DFT results

AgGaTeS(110) surface [I2_12_12_1, #24], AgGaTe2-terminated, with S beneath, from the bulk band edges
functional: r2SCAN+rVV10
ionization potential (IP): 5.49 eV

Ba3Zr2MoO9 [C2/m], (20-1) surface, ending in Ba3O3 over Zr2MoO6, from the bulk band edges
functional: r2SCAN+U
ionization potential (IP): 2.55 eV

Cd2Si2As3P [C2], (110) surface, ending in half a plane of As over Cd, from the bulk band edges
functional: HSE06 hybrid DFT
ionization potential (IP): 4.85 eV

alpha-strontium diphosphate(100) surface, terminated by O (out of SrO), with P, 2 O, O, Sr (out of SrO), 2 O, Sr, PO, PO, Sr, 2 O and SrO beneath, from the bulk band edges
functional: HSE06 hybrid DFT
ionization potential (IP): 9.17 eV

Ca4PtO6(01-12) surface [R-3c, #167], terminated by a half-occupied layer of O, with a half-occupied layer of PtO and Ca beneath, from the bulk band edges
functional: r2SCAN meta-GGA
ionization potential (IP): 5.39 eV

SrGaGeH(10-10) surface [P3m1, #156], Sr-terminated, with Ge beneath, from the bulk band edges
functional: HSE06 hybrid DFT
ionization potential (IP): 2.30 eV

ScAlTeO6 [P-31c], (0001) surface, ending in half a plane of Sc over 3 O, from the bulk band edges
functional: HSE06 hybrid DFT
ionization potential (IP): 9.80 eV

thallium bismuth telluride(10-14) surface [R-3m, #166], Te-terminated, with TlBi beneath, from the bulk band edges
functional: HSE06 hybrid DFT
ionization potential (IP): 4.74 eV

PZT 20/80(150) surface [Cmm2, #35], Pb5O5-terminated, with ZrTi4O10 beneath, from the bulk band edges
functional: HSE06 hybrid DFT
ionization potential (IP): 5.19 eV

BaCaSiS4(010) surface [P2_1/m, #11], terminated by a half-occupied layer of S, with BaCaSiS2 beneath, from the bulk band edges
functional: HSE06 hybrid DFT
ionization potential (IP): 6.62 eV

CoZr2S4 [Cm], (40-1) surface, ending in 2 S over 2 Zr, from the bulk band edges
functional: r2SCAN meta-GGA
ionization potential (IP): 5.00 eV

Sm(IO3)3·2H2O [P-1], (100) surface, ending in half a plane of O over half a plane of O and O, from the bulk band edges
functional: r2SCAN+rVV10
remark: 4f levels left out
ionization potential (IP): 8.06 eV

Cu2MgGeSe4 [I-42m], (110) surface, ending in Se over 2 Cu, from the bulk band edges
functional: HSE06 hybrid DFT
ionization potential (IP): 6.27 eV

barium gadolinium niobate double perovskite(110) surface [I4/m, #87], O-terminated, with GdNbO2 beneath, from the bulk band edges
functional: HSE06 hybrid DFT
ionization potential (IP): 6.27 eV

Ba4GeSiS8(100) surface [Pmc2_1, #26], S-terminated, with Ba2GeS2 beneath, from the bulk band edges
functional: r2SCAN+rVV10
ionization potential (IP): 5.95 eV

SrRh2F11(101) surface [I4/mcm, #140], F-terminated, with F and F beneath, from the bulk band edges
functional: HSE06 hybrid DFT
ionization potential (IP): 8.76 eV